trirutile MgBi2O6, Pb incorporated on the Bi sublattice, 12.5% Pb-doped
functional: r2SCAN meta-GGA
lattice constant a: 4.856 Å
lattice constant c: 9.777 Å
mean distance from the doped site to its 6 nearest neighbours: 2.160 Å
change in volume per atom: 0.703 %

Lu5Ge3O (space group P63/mcm)
functional: r2SCAN meta-GGA
lattice constant a: 8.196 Å
lattice constant c: 6.067 Å

Sr2TeI2 (space group P-3m1), Sb substituting for Te, 1 in 7
functional: r2SCAN+D3(BJ)
lattice constant a: 4.725 Å
lattice constant c: 10.92 Å
mean distance from the doped site to its 6 nearest neighbours: 3.372 Å
change in volume per atom: 0.107 %

Sc4Sb2AsTe (space group P2/m), Co substituting for As, 1 in 4
functional: r2SCAN meta-GGA
lattice constant a: 7.081 Å
lattice constant b: 4.103 Å
lattice constant c: 7.059 Å
mean distance from the doped site to its 6 nearest neighbours: 2.593 Å
change in volume per atom: -0.082 %

Ni3ZnO7 (space group #148), S incorporated on the O sublattice (next to 3 Ni), 1/28 substitution
functional: HSE06 hybrid DFT
lattice constant a: 7.379 Å
lattice constant c: 14.31 Å
mean distance from the doped site to its 3 nearest neighbours: 2.145 Å
change in volume per atom: 1.153 %

TiMo3Se3Te5 (space group P1), Sb substituting for Se (next to 1 Mo and 2 Ti), 1 in 6
functional: r2SCAN+rVV10
lattice constant a: 3.476 Å
lattice constant b: 6.071 Å
lattice constant c: 14.24 Å
mean distance from the doped site to its 3 nearest neighbours: 2.771 Å
change in volume per atom: 0.950 %

ordered MoVSe3.5Te0.5 (space group #8), Cr incorporated on the vanadium sublattice (next to 4 Se and 2 Te), 1/4 substitution
functional: rVV10
lattice constant a: 26.96 Å
lattice constant b: 3.380 Å
lattice constant c: 5.860 Å
mean distance from the doped site to its 6 nearest neighbours: 2.556 Å
change in volume per atom: -0.776 %

NbTi3Si3Ge (space group Pm)
functional: DFT (PBEsol)
lattice constant a: 4.404 Å
lattice constant b: 3.581 Å
lattice constant c: 7.532 Å

KLi6BiO6 (space group #166), Si incorporated on the Bi sublattice, 1/4 substitution
functional: r2SCAN meta-GGA
lattice constant a: 8.279 Å
lattice constant c: 7.200 Å
mean distance from the doped site to its 6 nearest neighbours: 1.848 Å
change in volume per atom: -3.852 %

MgZn5SSe5 (space group #6), I incorporated on the Se sublattice (site 5 of 5), 1/10 substitution
functional: r2SCAN meta-GGA
lattice constant a: 7.059 Å
lattice constant b: 4.065 Å
lattice constant c: 9.919 Å
mean distance from the doped site to its 4 nearest neighbours: 2.820 Å
change in volume per atom: 4.350 %

FePt3 (space group #123), vanadium incorporated on the Fe sublattice, 1/8 substitution
functional: r2SCAN meta-GGA
remark: doubtful
lattice constant a: 3.892 Å
lattice constant c: 3.869 Å
mean distance from the doped site to its 12 nearest neighbours: 2.727 Å
change in volume per atom: -0.011 %

YIn3Te4 (space group #166)
functional: r2SCAN meta-GGA
lattice constant a: 4.398 Å
lattice constant c: 46.51 Å

V3Co5 (space group #65)
functional: DFT (PBEsol)
lattice constant a: 6.832 Å
lattice constant b: 7.215 Å
lattice constant c: 3.537 Å

Sc8As3PTe3 (space group R-3m)
functional: r2SCAN meta-GGA
lattice constant a: 7.852 Å
lattice constant c: 19.89 Å

MgLaZnIn2 (space group #119)
functional: r2SCAN meta-GGA
lattice constant a: 4.531 Å
lattice constant c: 12.06 Å

CsAg3Se2 (space group #12), Mg incorporated on the Ag sublattice (next to 6 Ag and 3 Se), 1/18 substitution
functional: r2SCAN meta-GGA
lattice constant a: 16.77 Å
lattice constant b: 4.453 Å
lattice constant c: 9.287 Å
mean distance from the doped site to its 9 nearest neighbours: 2.898 Å
change in volume per atom: 1.427 %